Computed values

Crystal	Space group	Functional	Result	experiment
Li₂Bi	Cmcm, no. 63	r2SCAN+rVV10	spectral bandwidth of optical hyperbolicity 2.18 eV; metric chroma (C*) 13; L* 75; redness (a*) -1; b* color value (+ yellow, − blue) 13; minimum plasma energy over polarizations 0.46 eV	-
BaPt	P6₃/mmc, no. 194	anisotropic Eliashberg theory in PBEsol	Tc (aniso. Eliashberg) 0.0 K	-
NiPtBe₂	Fm3̄m, no. 225	PBEsol	ρph(300 K) along the most conductive axis 5.85 μΩ cm; ρ_max/ρ_min over crystal directions 1.00; electron-phonon resistivity at 77 K in the Ziman approximation 0.68 μΩ cm; phonon-limited TCR at 300 K 0.42 % per K; Drude relaxation time at 300 K 19.2 fs; ħω_p (PBEsol) 6.60 eV	-
sodium aluminum fluoride	R3, no. 146	r2SCAN+rVV10	static k value 5.9	Na3AlF6 (P21/c): static permittivity = 6 (bulk value)
KLiZnS₂	P3m1, no. 156	r²SCAN	magnetization M 0.00 μB/atom	-
NaCd(NO₂)₃	R3, no. 146	r²SCAN	D_calc 3.05 g/cm3; signed distance to the hull of all other phases (positive above) 152 meV atom⁻¹; energy of cohesion 3.68 eV/atom	-
Cd₂B₅O₉At·H₂O	P1, no. 1	r²SCAN	enthalpy of formation -2.00 eV/atom	-
K₂AgSb	R3m, no. 160	r2SCAN+rVV10	enthalpy of formation -0.39 eV/atom	-
NdPtSiF	P4/nmm, no. 129	r²SCAN	enthalpy of formation -2.09 eV/atom	-
antiperovskite Fe₃RhN	-	phonons alone in PBEsol, with the spins held in order, at 300 K	ρph(300 K) 29.04 μΩ cm; electron MFP for e-ph scattering ℓe-ph(300 K) 2.9 nm	-
NiCr₂S₄	C2/m, no. 12	r2SCAN+rVV10, averaged at 300 K	average hole effective mass 1.26 m_0	-
LiTlI	P4/nmm, no. 129	r²SCAN	magnetization M 0.00 μB/atom	-